At the LDA level, the (001) surface plane of rock-salt lead(II) sulfide (14.6 Å slab) shows a nearest-neighbor distance averaged over all atoms of 2.803 Å, an extent of the slab's atomic coordinates along the surface normal of 11.52 Å and a shortest nearest-neighbor distance of 2.769 Å. According to r2SCAN, the (100) surface plane of ordered NaCl0.6Br0.4 in C2/m, No. 12 (9.1 Å slab) has a valence band maximum below the vacuum level of 6.7 eV. According to LDA, the (11-20) surface plane of ordered Ta0.5Nb0.5N in P-6m2, No. 187 (5.9 Å slab) has a density of states within about 0.2 eV of the Fermi energy of 0.535 states/eV per atom. At the r2SCAN level, the (010) surface plane of ordered InSb0.5As0.5 in Cm, No. 8 (6.7 Å slab) shows a valence band maximum below the vacuum level of 4.9 eV. At the vdW-DF-cx level, the (100) surface plane of rutile-type iridium dioxide (4.5 Å slab) shows a work function Φ of 6.1 eV. According to SevenNet-l3i5 (machine-learned potential), the H(i)^× defect in carbon in Fmmm, No. 69 (relative to the pure elements, supercell of 48 atoms) (remark: doubtful: it includes the strain energy of another functional's geometry) has a defect formation energy of 1.8 eV. According to WC, FeSi-type PtAl (remark: doubtful: it includes the strain energy of another functional's geometry) has an E_form of -1.0 eV/atom. Experiment gives it a formation enthalpy of -47.95 kcal/mol (298 K). According to PBEsol, In2Al3P3As2 in R3m, No. 160 has a lowest Γ-point phonon frequency excluding acoustic modes (imaginary reported as negative) of 40.54 cm^-1. At the rSCAN level, a neutral Nb vacancy in NbOI2 in P1 (32-atom cell, from the pure elements) (remark: doubtful: it includes the strain energy of another functional's geometry) shows a defect formation energy of 5.9 eV. At the PBEsol+SOC level, CdZnO2 in P4/mmm shows a density of states within about 0.4 eV of the Fermi energy of 0.042 states/eV per atom. According to r2SCAN+D3(BJ), As substituting for Te (site 2 of 6) in InSb3Te6 in R3m (1 in 24) has a unit cell dimension a of 4.248 Å, a c-axis lattice parameter of 61.12 Å, a doped-site bond distance d_avg, averaged over the 3 nearest neighbours of 2.745 Å and a change in average atomic volume of -1.501 %. According to PBE, the (010) surface plane of Ni2AlAs in Pmc21, No. 26 (11.4 Å slab) has a work function Φ of 4.7 eV. According to PBE+D3, an atomically thin sheet of ordered GeAs0.5P0.5 in Cm, No. 8 (2 layers thick) (remark: doubtful) has a valence band maximum below the vacuum level of 4.7 eV. At the LDA level, Mn3Ga in P63/mmc, No. 194 shows a unit cell dimension a of 4.987 Å, a c-axis lattice parameter of 4.050 Å, a volumetric mass density of 8.928 g cm⁻³, a nearest-neighbor distance averaged over all atoms of 2.436 Å and a shortest nearest-neighbor distance of 2.416 Å. Measurements on Mn3Ga (tetragonal, I4/mmm) find a density of 7184 kg/m³ (300 K, from X-ray cell). At the optB86b-vdW level, the (001) surface plane of niobium metal (21.5 Å slab) (remark: doubtful: it includes the strain energy of another functional's geometry) shows a surface energy of 2.6 J/m^2. In experiments on Nb (Im-3m), the mean surface energy is 2.1 J/m² (high temperature, printed temperature unit doubtful). At the PBEsol level, the (10-10) surface plane of ordered W0.5Mo0.5Si in P-3m1, No. 164 (8.1 Å slab) shows a nearest-neighbor distance averaged over all atoms of 2.456 Å, an extent of the slab's atomic coordinates along the surface normal of 7.045 Å and a shortest nearest-neighbor distance of 2.424 Å. According to r2SCAN, TiCrP in P-62m, No. 189 has a density of states within about 0.4 eV of the Fermi energy of 0.581 states/eV per atom. According to HSE06@PBE, C substituting for N in GeSi2N4 in I-42d (1 in 16) has a theoretical HOMO-LUMO gap of 2.255 eV, a total magnetization of the cell of 1 μ_B and a maximum site-projected spin moment of 0.227 μ_B. According to PBEsol, Cd2HgSTe2 in Imm2, No. 44 has a K0 of 47 GPa. At the PBE0 level, Si substituting for Bi in Bi2Ti4O11 in C2/m (1 in 4) shows a theoretical HOMO-LUMO gap of 2.793 eV, a total magnetization of the cell of 1 μ_B and a maximum site-projected spin moment of 0.111 μ_B. At the PBE level, the (010) surface plane of CrB-type YGe in Cmcm, No. 63 (21.5 Å slab) shows a work function Φ of 2.6 eV. According to LDA, an atomically thin sheet of BiSb3S3Te3 in Cm, No. 8 (2 layers thick) (remark: doubtful) has a CBM depth below vacuum of 4.9 eV. According to PBE, the V(Ba)^× defect in BaGaGeH in Cm, No. 8 (32-atom simulation cell, +4.5% equibiaxial strain parallel to (11-20)) has a theoretical HOMO-LUMO gap of 0.000 eV. At the PBE+SOC level, the W(Mo) defect in δ1-molybdenum mononitride (doped with 25% tungsten) shows a density of states within about 0.4 eV of the Fermi energy of 0.565 states/eV per atom. At the LDA level, a neutral Si vacancy (site 3 of 7) in SnSi7 in P3m1 (32-atom cell) shows a density of states within about 0.4 eV of the Fermi energy of 0.187 states/eV per atom. According to r2SCAN, the (11-20) surface of α-NiS in P63/mmc (6.8 Å film) has a work function Φ of 5.1 eV. According to PBEsol, the (010) surface plane of ordered GeS0.2Te0.8 in Cm, No. 8 (6.1 Å slab) has a nearest-neighbor distance averaged over all atoms of 2.595 Å, an extent of the slab's atomic coordinates along the surface normal of 4.129 Å and a shortest nearest-neighbor distance of 2.230 Å. At the r2SCAN level, ordered Sn0.25Si0.75 in P21/m, No. 11 shows a volume of 23 Å3/atom. According to optB88-vdW, ordered In0.75Ga0.25N in P-43m, No. 215 has a theoretical HOMO-LUMO gap of 0.000 eV. At the RPBE level, the (11-20) surface plane of CoZnAsBr in R3m, No. 160 (7.0 Å slab) (remark: doubtful: it includes the strain energy of another functional's geometry) shows a surface energy of 0.0 J/m^2. According to PBE+D3(BJ), an atomically thin sheet of MoReS4 in C2/m, No. 12 (2 layers thick) has a nearest-neighbor distance averaged over all atoms of 2.388 Å, a separation of the outermost nuclei along the surface normal of 9.317 Å and an average layer-to-layer distance of 6.031 Å. According to MACE-MPA-0+D3(BJ) (machine-learned potential), CdIn2Se2S2 in C2, No. 5 has a volume of 27 Å3/atom.